bimolecular gas-phase exchange Ti(CH<sub>3</sub>)Cl<sub>3</sub> + AlI<sub>3</sub> → Ti(CH<sub>3</sub>)Cl<sub>2</sub>I + AlClI<sub>2</sub>
functional: ωB97X-D3(BJ)
Ti-Cl distance (reacting bond in the first reactant): 2.17 Å
Ti-Cl Mayer bond order (reacting bond in the first reactant): 1.15
Hirshfeld charge on the Ti in the first reactant: 0.45 e
Al-I distance (reacting bond in the second reactant): 2.43 Å
Al-I Mayer bond order (reacting bond in the second reactant): 1.29
Hirshfeld charge on the Al in the second reactant: 0.35 e

product complex of the gas-phase ligand exchange TiH(N(CH3)2)2Cl + SiH4 → TiH2(N(CH3)2)2 + SiH3Cl, singlet spin state
functional: ωB97X-D3(BJ)
Ti-Cl distance (bond that the reaction breaks): 4.38 Å
Ti-Cl Mayer bond order (bond that the reaction breaks): 0.04
Si-H distance (bond that the reaction breaks): 1.73 Å
Si-H Mayer bond order (bond that the reaction breaks): 0.42
Ti-H distance (bond that the reaction forms): 1.78 Å
Ti-H Mayer bond order (bond that the reaction forms): 0.50